Task: estimate the rev-vdW-DF2//r2SCAN+rVV10 result for the reaction Sn* + 4 F* + 2 CH3SH(g) → Sn vacancy + SnF2(SCH3)2(g) + 2 HF(g) at a top Sn atom (originally bonded to 5 O and 1 F) on fluorinated rutile SnO2(110) (9.3 F/nm²) (1.29 nm² surface cell) (remark: r2SCAN+rVV10 missed its lab check on which materials etch; sensitive to the slab's thickness).
Answer: net reaction energy per atom removed 4.08 eV

Q: What does PBEsol ΔSCF on HSE06 geometries give for an O atom (bonded to 2 Si at 1.60 to 1.67 Å with an angle of 119°; 4.6 Å from the defect's centre; 1.8 Å into the amorphous SiO2 from the interface) at an O vacancy with 2 La in place of Hf and Zr beside it (charge 0; 0.8 Å into the orthorhombic Hf0.5Zr0.5O2 from the interface) in a stack of orthorhombic Hf0.5Zr0.5O2(100) on amorphous SiO2 (remark: atoms' shifts narrowly missed their lab check; one small model of the interface; the alloy is an ordered stand-in; includes a wider rearrangement of the stack; atoms move off their sites; includes this model's interface dipole)?
A: The O 1s BE shift with respect to the mean line of pristine o-Hf0.5Zr0.5O2 is 1.95 eV, the initial-state part of the O 1s shift relative to the mean line inside the orthorhombic Hf0.5Zr0.5O2 without the defect is 0.57 eV and the final-state (screening) component of the O 1s binding-energy shift with respect to the mean peak position inside the orthorhombic Hf0.5Zr0.5O2 without the defect is 1.38 eV.

Q: What does optB88-vdW//rev-vdW-DF2 give for the reaction Ni(CO)* → Ni* + CO* on Ni/Si-terminated NiSi(010) (axes b < a < c) (remark: this method puts whole depositions too far uphill)?
A: The reaction energy at infinite separation of the adsorbed species is 0.45 eV.

Task: estimate the PBEsol result for a single Ag adatom at a type-A step edge (square microfacet) of Zr(0001) (remark: the same calculation in r2SCAN+rVV10 missed its lab check on barriers).
Answer: upper-terrace surface diffusion activation energy, hop mechanism 0.087 eV, hop barrier for an adatom attached at the step's foot, moving along the step 0.303 eV, step-down diffusion barrier via the hopping mechanism, relative to the upper-edge site 0.558 eV, Ehrlich–Schwöbel barrier via hopping (saddle-point energy at the step minus that on the terrace) 0.639 eV, step-descent barrier by exchange, from the upper step edge 0.353 eV and Schwoebel barrier for exchange at the step edge (descent saddle less terrace saddle) 0.434 eV

Q: What does transition-state theory on RPBE//r2SCAN+rVV10 give for the reaction CH3* + H* → CH4(g) (recombinative desorption) at two bonded surface atoms (Ga-CH3 and N-H) on (10-10)-oriented GaN with an otherwise clean surface and +1.5% in-plane biaxial strain (1.35 nm² surface cell) (remark: r2SCAN+rVV10 missed its lab check on barriers)?
A: The log10 of the rate constant in s⁻¹ at 700 °C is 1.8, the log10 of the rate constant in s⁻¹ at 900 °C is 3.8 and the log10 of the rate constant in s⁻¹ at 1100 °C is 5.2.

Q: What does HSE06+D3(BJ) give for an O vacancy near the interface of amorphous Al2O3 on one-layer WSe2 (within a-Al2O3, 4.9 Å beyond interface 2, first shell of 3 Al) (remark: one site in one model)?
A: The net spin moment, q = 0 is 0.00 μ_B and the d(Al–Al), shortest across the vacancy in the 0 charge state is 2.66 Å.

Q: What does RPBE//rev-vdW-DF2 give for the reaction SiCl4* → SiCl3* + Cl* on Si-terminated NiSi2(111) precovered with 1.7 PF3 per nm² (surface cell area 1.15 nm²) (remark: only an estimate, as no saddle converged; the reactant is unbound in this method, so this means little)?
A: The Ea from the adsorbed reactant is 0.89 eV.

Q: What does LC-ωPBE-D3(BJ)/SMD//B3LYP-D4 give for the oxidation reaction of SiH2(OH)-GeH3 (cluster representation of SiGe) at its Si–Ge bond with the aqueous H2O2/F⁻ system (stepwise oxidation mechanism, with 3 additional explicit waters, etchant as a preformed complex at 1 M) (remark: this method missed its lab check; the change with temperature is unreliable; ωB97M-V's barriers for Ge and SiGe are far above those from measured etch rates)?
A: The log10 of the Eyring rate constant per bond (s⁻¹) at 80 °C and 1 M preassociated etchant is -2.1.

Q: What does r2SCAN molecular dynamics give for a PKA on the N sublattice of Si2N2O (sinoite lattice with c < b < a, 3-fold Si-coordinated site, cell size 200 atoms, temperature 0 K, knock-on direction ca. 3° from antiparallel to a site-to-neighbour bond, 60° off the vector to a bonded neighbour, 14° off the c axis, N atom 2.5 Å ahead with a lateral offset of 1.1 Å)?
A: The peak displacement of the struck atom (11.9 eV recoil) is 1.48 Å, the peak displacement of the struck atom (14.3 eV recoil) is 2.33 Å, the peak displacement of the struck atom (15.7 eV recoil) is 2.84 Å and the peak displacement of the struck atom (17.2 eV recoil) is 2.96 Å.

Q: What does TASK give for an O vacancy near the interface of amorphous SiO2 on one-layer MoS2 (within a-SiO2, 5.1 Å beyond interface 1, first shell of 2 Si) (remark: one site in one model; not converged with the cell's size; the same calculation in HSE06 missed its lab check)?
A: The effective correlation energy U for defect charge q = +1 is -1.50 eV.

Q: What does r2SCAN+rVV10//rev-vdW-DF2 give for CH3OH* → CH3O* + H* on Ru(0001) precovered with 1.3 dmpd nm⁻² (1.59 nm² cell, dmpd: 2,4-dimethylpentadienyl) (remark: the same calculation in rev-vdW-DF2 missed its lab check on clean surfaces' barriers; the clean surface's cell may differ in width)?
A: The coverage-induced shift of the transition-state energy from its clean-surface value, both relative to the gas phase is -0.03 eV.

Q: What does RPBE ΔSCF on r2SCAN+rVV10 geometries give for a surface Ta atom (bonded to H and 10 Ta; level with the adsorbate-free surface's top heavy atom; one of 4 alike) beside reacted PH3 (split into P (on Ta) and 3 × H (on Ta)) on bare Ta(110) surface (0.81 nm⁻² coverage) (remark: its lab check passed, but had no case like this; other products may be lower)?
A: The Ta 4f7/2 core-level binding energy relative to EF (calibrated against one experimental peak) is 21.85 eV and the XPS chemical shift of Ta 4f7/2 from the substrate component is 0.29 eV.

Q: What does PBE0-D3(BJ) on r2SCAN+rVV10 geometries give for the reaction B-O + HCl → B-Cl + H-O of one molecule with one B-O bond in borosilicate glass with an atomic ratio B:Si = 4:15 (modeled as Si30B8O72) (one site picked for a low-lying product, d(B–O) = 1.37 Å, ∠B–O–B = 130°, attacked B bound to 3 O, leaving O to 2 B) (remark: not checked against measurements; the glass is a bond-switching model)?
A: The pre-reactive complex energy relative to the separated reactants (free molecule and empty glass) is -0.43 eV.

Task: estimate the ωB97M-V/C-PCM//B3LYP-D4 result for aq. ClO⁻ oxidation of SiH2(OH)-GeH3 (Si-Ge bond, cluster model for SiGe) (oxidation by a one-step mechanism, 1 mol dm⁻³ etchant, 3 explicit water molecules added) (remark: this method missed its lab check; only the oxidant's O transfer was searched, and its Cl transfer may be much faster; ωB97M-V's barriers for Ge and SiGe are far above those from measured etch rates).
Answer: Gibbs free energy barrier at 25 °C (largest rise from the reactants or any preceding minimum) 32.5 kJ mol⁻¹ and common logarithm of the transition-state theory (TST) rate per bond per second in 1 molar etchant at 25 °C 7.1

Task: estimate the HISS result for a regular O atom (as a self-trapping site) near the interface of amorphous HfO2 on amorphous InGaZn4O7 (2.3 Å into the amorphous InGaZn4O7 from interface 1, at a site bonded to 1 Ga + 1 In + 1 Zn, Fermi level at the VBM of amorphous InGaZn4O7) (remark: one site in one model; not checked against measurements).
Answer: formation energy of the 0 charge state from the as-built neutral site 0.00 eV

Q: What does RPBE give for diffusion of the pair of substitutional Ag and a vacancy on Si sites along the (114)[1-10] symmetric tilt grain boundary in C11b WSi2 (remark: not checked against measurements)?
A: The migration barrier along [1-10] is 1.73 eV, the migration barrier along [22-1] is 3.39 eV and the lowest activation energy for migration along the boundary minus that in the bulk is 1.01 eV.

Task: estimate the r2SCAN result for Y_{C} in cubic C (Fd-3m) (total magnetic moment 0 μB for q = +1 and 1 μB for q = 0) (remark: the spin is unsure; may be a broken-symmetry spin state; such energies were too low in their lab check).
Answer: Eem for electron capture at q = +1 (vertical, if radiative) 3.56 eV, vertical photoionisation energy for electron release from charge state 0 3.72 eV, vertical emission energy for radiative capture of a hole by the defect in charge state 0 0.64 eV and vertical photoionisation energy for hole release from charge state +1 0.80 eV

Task: estimate the optB88-vdW//rev-vdW-DF2 result for NH3* + I* → NH2* + HI* over the Al/Cu-terminated (101) face of theta-CuAl2 (remark: not checked against measurements).
Answer: reaction energy at infinite separation of the adsorbed species 1.29 eV

Task: estimate the PBEsol on r2SCAN geometries result for Re_{Hf} in cubic HfC (Fm-3m) (remark: not checked against measurements).
Answer: defect formation energy of dissolved Re, chemical potentials fixed by bulk Re and bulk Hf 3.02 eV

Task: estimate the r2SCAN result for an O atom (bonded to 3 Ga; 3.00 Å from the defect) at an O vacancy (charge +2; the missing O was bonded to 3 In and 1 Ga; nearest metals Ga at 1.8 Å, In at 2.1 Å, In at 2.1 Å, In at 2.6 Å and Ga at 3.8 Å) in amorphous In-Ga-O with In:Ga = 2:1 (remark: not checked against measurements; a learned potential made the glass; includes a lasting rearrangement of the glass; without the cell's charged background, about 0.2 eV higher per unit of positive charge; with the core hole its sign may differ).
Answer: O 1s XPS binding energy shift (initial-state approximation) referenced to the mean of all O sites in the defect-free film 0.34 eV and defect-induced initial-state shift in the O 1s binding energy of the same atom -0.12 eV

Task: estimate the r2SCAN+rVV10//rev-vdW-DF2 result for the reaction Ir(Me-amd)(CO)2* + O* → Ir(CH3NC(CH3)NCH2)(CO)2* + OH* on Ir(111) precovered with 7.4 O per nm² (1.61 nm² cell, Me-amd: N,N'-dimethylacetamidinate) (remark: the same calculation in rev-vdW-DF2 missed its lab check on clean surfaces' barriers; the clean surface's cell may differ in width).
Answer: coverage-induced shift of the transition-state energy from its clean-surface value, both relative to the gas phase 1.53 eV

Q: What does ωB97M-V//ωB97X-D3(BJ) give for the gas-phase reaction Rh(hfac)(CO)2 + H2O → RhH(hfac)(OH)(CO)2 (hfac: hexafluoroacetylacetonate)?
A: The Eckart tunneling correction factor for the highest transition state at 100 °C is 2.9, the Eckart tunneling correction factor for the highest transition state at 200 °C is 1.8, the Eckart tunneling correction factor for the highest transition state at 300 °C is 1.5 and the Eckart tunneling correction factor for the highest transition state at 400 °C is 1.3.

Task: estimate the HSE06 on r2SCAN geometries result for a single interstitial Rh atom in a-Si4O5N2 (mean over the most stable site of each cell) (remark: not checked against measurements; a learned potential made the glass; an electronic state is unsure; inside a band).
Answer: trap level Et − Ev (3+/2+) -0.58 eV

Q: What does LDA give for AlN:Sr,Ge (4.17 and 4.17 cat%, respectively), layered hexagonal structure with the layers fixed flat (σ = 0, single SQS configuration, Al44Sr2Ge2N48) (remark: not checked against measurements)?
A: The lattice parameter a is 3.313 Å and the cell parameter c is 4.186 Å.